[r2SCAN] Nb3Rh2Au (space group P4/mmm, no. 123): bulk modulus = 218 GPa
[r2SCAN] YbCdPb (space group P-62m): bulk modulus = 48 GPa